DFT results

Calculations on Tl3Ti2 (Fdd2) (shear strain of +3.6% between the [001] and [010] directions) with DFT-r2SCAN (remark: doubtful) yield a longest distance from Tl to its first shell of neighbours of 3.455 Å. With DFT-r2SCAN, we obtain for TlC4O2F2 (P-1) (uniaxial [010] strain of +1.5%) a longest distance from Tl to its first shell of neighbours of 3.281 Å and a mean transverse strain of -0.446 %.